Computed values

crystal  case  functional  remark  result
a free-standing (111) film of 6 cation layers cut from polar orthorhombic (Pca21) ZrO2  polar axis c, 1×2 cell, with 2 × (OH⁻ added on the positive face and H⁺ added on the negative face), doped with 2 La for Zr and 1 O vacancy per 92 Å² cell, dopants in the middle layers  one-shot HSE06 on r2SCAN+rVV10 orbitals and geometries  not checked against measurements; sensitive to the arrangement of H; the k-mesh can miss a band edge  ionisation energy EI on the P+ side 6.52 eV; ionization energy of the negative polar surface 7.05 eV; χ (P⁺ surface) 1.62 eV; electron affinity E_vac − EC on the side with negative bound polarization charge 2.15 eV; calculated band gap (counting any surface states) 4.90 eV
a free-standing (112) film of 8 cation layers cut from tetragonal (P42/nmc) Hf0.5Zr0.5O2  indexed on a 3.6 × 3.6 × 5.2 Å cell, Hf and Zr in alternate planes, with 1 × (O replaced by 2 Cl) on each face per 37 Å² cell  r2SCAN+rVV10  the same calculation in HSE06 missed its lab check; it may have no barrier to the lower form; only metastable; the k-mesh can miss a band edge  bulk-referenced IP of the surface with the higher vacuum energy 9.32 eV; ionisation energy I from bulk Ev at the face with lower E_vac 9.21 eV
free-standing TiO2(001) thin film (rutile, P42/mnm, 10 cation layers)  2×2 cell, with 4 HF taken up on each face per 84 Å² cell  r2SCAN+rVV10  not checked against measurements; sensitive to the arrangement of H; the k-mesh can miss a band edge  ionization energy averaged over both surfaces 7.68 eV; electron affinity χ (two-surface average) 5.13 eV; calculated band gap (counting any surface states) 2.55 eV
vacuum-separated HfO2 (011) slab containing 8 cation planes and constructed from the non-centrosymmetric orthorhombic structure (space group Pca2_1)  polar axis c, with 4 H2O taken up on each face and 1 × (H⁺ taken off on the positive face and H⁺ added on the negative face) per 37 Å² cell  r2SCAN+rVV10  the same calculation in HSE06 missed its lab check; some molecules are loosely bound and turn easily; sensitive to the arrangement of H; the k-mesh can miss a band edge  bulk-referenced ionization potential of the negatively polarized surface 6.30 eV
unsupported (001) nanosheet comprising 6 cationic layers of m-ZrO2 (P21/c)  2×1 cell, bare, doped with 2 N for O and 1 O vacancy per 54 Å² cell, dopants in the outermost cation layer  r2SCAN+rVV10  not checked against measurements; the k-mesh can miss a band edge  IE (dopant-side face) 6.80 eV; energy from the valence band maximum to the vacuum level at the far face 7.52 eV; electron affinity (E_vac − EC), near-dopant face 3.15 eV; χ (surface far from the dopants) 3.87 eV; calculated band gap (counting any surface states) 3.65 eV
unsupported (001) nanosheet comprising 6 cationic layers of m-HfO2 (P21/c)  2×1 cell, bare, doped with 1 Y for Hf and 1 interstitial H per 53 Å² cell, dopants in the outermost cation layer  r2SCAN+rVV10  not checked against measurements; the k-mesh can miss a band edge  IE (dopant-side face) 6.75 eV; energy from the valence band maximum to the vacuum level at the far face 7.40 eV; electron affinity (E_vac − EC), near-dopant face 2.57 eV; χ (surface far from the dopants) 3.21 eV; calculated band gap (counting any surface states) 4.19 eV
free-standing wurtzite (P6_3mc) AlN(10-10) slab with 6 cation layers  3×2 cell, bare, doped with 1 La for Al per 92 Å² cell, dopants in the middle layers  one-shot HSE06 on r2SCAN+rVV10 orbitals and geometries  not checked against measurements; the k-mesh can miss a band edge  higher of the two faces' vacuum levels minus the valence band edge energy 6.35 eV; surface ionization potential on the side where the vacuum level lies lower 6.24 eV; E_vac − E_CBM at the surface with the higher vacuum level 2.55 eV; χ (surface with lower E_vac) 2.44 eV; calculated band gap (counting any surface states) 3.80 eV